MnP$_2$ (manganese diphosphide) (space group Pnnm) was studied in PBE, where its density equals 4.84 g/cm³, its signed distance to the hull of all other phases (positive above) equals 38 meV atom⁻¹, its E$_{coh}$ per atom equals 4.08 eV atom⁻¹ and its total DOS at the Fermi energy equals 0.43 per eV per atom.

Within r2SCAN, BaCaFe$_2$O$_5$ (space group P4/mmm) is found to have a density of 5.40 g/cm³ and an E$_{coh}$ per atom of 5.47 eV atom⁻¹.

Al$_4$Pt$_4$Sc$_3$ (space group Immm) was studied in PBE, where its density equals 8.70 g/cm³, its signed distance to the hull of all other phases (positive above) equals 77 meV atom⁻¹, its E$_{coh}$ per atom equals 5.43 eV atom⁻¹ and its total DOS at the Fermi energy equals 0.65 per eV per atom.

Within r²SCAN+rVV10, CaNi$_3$ (space group R-3m) is found to have a density of 6.41 g/cm³, a signed distance to the hull of all other phases (positive above) of -7 meV atom⁻¹, an E$_{coh}$ per atom of 4.34 eV atom⁻¹ and a total DOS at the Fermi energy of 0.67 per eV per atom.

Within PBE, TcW$_3$ (space group Pm-3n) is found to have a density of 16.97 g/cm³, a signed distance to the hull of all other phases (positive above) of 52 meV atom⁻¹, an E$_{coh}$ per atom of 7.97 eV atom⁻¹ and a total DOS at the Fermi energy of 0.90 per eV per atom.

Within PBE, TiB4 (space group Cmcm) is found to have a density of 3.84 g/cm³, a signed distance to the hull of all other phases (positive above) of 123 meV atom⁻¹, an E$_{coh}$ per atom of 6.57 eV atom⁻¹ and a total DOS at the Fermi energy of 0.07 per eV per atom.

Within PBE, Na$_4$O$_5$W (space group P-1) is found to have a density of 4.77 g/cm³, a signed distance to the hull of all other phases (positive above) of -96 meV atom⁻¹ and an E$_{coh}$ per atom of 4.81 eV atom⁻¹.

Within r²SCAN+rVV10, MnS$_2$Zn (space group P3m1) is found to have a density of 3.78 g/cm³, a signed distance to the hull of all other phases (positive above) of 18 meV atom⁻¹ and an E$_{coh}$ per atom of 3.85 eV atom⁻¹.

Within r²SCAN+rVV10, C$_2$KPtRb (space group P-3m1) is found to have a density of 4.66 g/cm³, a signed distance to the hull of all other phases (positive above) of 7 meV atom⁻¹ and an E$_{coh}$ per atom of 4.79 eV atom⁻¹.

hexagonal TlZr₂N (space group P6₃/mmc, #194) was studied in r²SCAN+rVV10, where its density equals 9.50 g/cm³, its signed distance to the hull of all other phases (positive above) equals -33 meV atom⁻¹, its E$_{coh}$ per atom equals 5.95 eV atom⁻¹ and its total DOS at the Fermi energy equals 0.42 per eV per atom. Experiment gives it a density of 9.6 g/cm³ (M2AX (211 MAX phase), theoretical density from lattice parameters).

AuInSe$_2$ (space group Ibam) was studied in r²SCAN+rVV10, where its density equals 7.38 g/cm³, its signed distance to the hull of all other phases (positive above) equals 5 meV atom⁻¹ and its E$_{coh}$ per atom equals 3.40 eV atom⁻¹.

AgCs$_2$H$_3$ (space group P2$_1$/c) was studied in r2SCAN, where its density equals 3.88 g/cm³ and its signed distance to the hull of all other phases (positive above) equals -13 meV atom⁻¹.

AlB$_2$ (aluminum diboride) (space group P6/mmm) was studied in PBE, where its density equals 3.13 g/cm³, its signed distance to the hull of all other phases (positive above) equals 10 meV atom⁻¹, its E$_{coh}$ per atom equals 5.35 eV atom⁻¹ and its total DOS at the Fermi energy equals 0.13 per eV per atom. As measured, AlB2 (P6/mmm) has a density of 3.16 g/cm³.

Within r2SCAN, Be$_4$CoCr (space group F-43m) is found to have a density of 4.64 g/cm³, an E$_{coh}$ per atom of 4.11 eV atom⁻¹ and a total DOS at the Fermi energy of 0.23 per eV per atom.

TlNO$_2$ (thallium nitrite) (space group P3$_1$21) was studied in PBEsol, where its density equals 6.50 g/cm³. In the lab, TlNO2 (Pm-3m) shows a density of 5.7 g/cm³ (298 K).

Na$_5$NiS$_4$ (space group I-42m) was studied in r²SCAN+rVV10, where its density equals 2.23 g/cm³, its signed distance to the hull of all other phases (positive above) equals 255 meV atom⁻¹ and its E$_{coh}$ per atom equals 3.11 eV atom⁻¹.